| Formula | Symmetry | Functional | Computed E<sub>g</sub>^dir [eV] |
|---|---|---|---|
| Cd3S2Se | Cm | DFT-HSE06 | 1.853 |
| α-platinum dioxide | P6<sub>3</sub>mc | HSE06@PBE | 3.456 |